{"compound": "cubic CoGa (111) grown on hexagonal NiSb (10-10), lattice match 4", "method": "r2SCAN+rVV10", "work of separation [J/m²]": 2.26, "shortest distance across [Å]": 2.31, "contact potential [eV]": -0.254}
{"compound": "cubic BaZrO3 (100) grown on cubic GaP (110)", "method": "r2SCAN+rVV10", "work of separation [J/m²]": 0.687, "shortest distance across [Å]": 1.89, "interface dipole [eV]": -1.27}
{"compound": "cubic Al (100) grown on rhombohedral ZnSnO3 (11-20)", "method": "r2SCAN+rVV10", "remark": "this method failed a lab check: work of separation", "work of separation [J/m²]": 2.70}
{"compound": "P63/mmc Mo2GaC(0001) on P-3m1 SrMg2Sb2(0001)", "method": "r2SCAN+rVV10", "remark": "this method failed a lab check: work of separation", "work of separation [J/m²]": 2.29}
{"compound": "Fm-3m Cu(100) on P-421c Pd4Se(001)", "method": "r2SCAN+rVV10", "work of separation [J/m²]": 3.34, "shortest distance across [Å]": 2.39, "contact potential [eV]": -0.173}
{"compound": "hexagonal CdS (10-10) grown on orthorhombic AlInN2 (110) [wurtzite (10-10)]", "method": "r2SCAN+rVV10", "work of separation [J/m²]": 0.976, "shortest distance across [Å]": 1.80, "interface dipole [eV]": 1.13}
{"compound": "cubic TiN (100) grown on monoclinic Y2Si2O7 (010)", "method": "r2SCAN+rVV10", "remark": "this method failed a lab check: work of separation", "work of separation [J/m²]": 0.994}
{"compound": "Cr(110) on BeO(10−10) (wurtzite structure)", "method": "r2SCAN+rVV10", "remark": "this method failed a lab check: a work of adhesion's change between two substrates", "work of separation [J/m²]": 1.38, "work of adhesion (at most twice the metal's surface energy) [J/m²]": 1.38, "contact angle [degrees]": 124}
{"compound": "tetragonal Ta4N5 (001) grown on cubic KCl (100)", "method": "r2SCAN+rVV10", "remark": "this method failed a lab check: work of separation", "work of separation [J/m²]": 0.552}
{"compound": "P63/mmc NiAs(10-10) on P42/mnm SnO2(101)", "method": "r2SCAN+rVV10", "remark": "this method failed a lab check: work of separation", "work of separation [J/m²]": 0.971}
{"compound": "hexagonal YCu5 (10-10) grown on TiO2 (101) (I4_1/amd)", "method": "r2SCAN+rVV10", "remark": "this method failed a lab check: work of separation", "work of separation [J/m²]": 1.92}
{"compound": "tetragonal MgF2 (110) grown on rhombohedral NiBr2 (0001), lattice match 2", "method": "r2SCAN+rVV10", "work of separation [J/m²]": 0.220, "shortest distance across [Å]": 3.04, "interface dipole [eV]": 0.0275}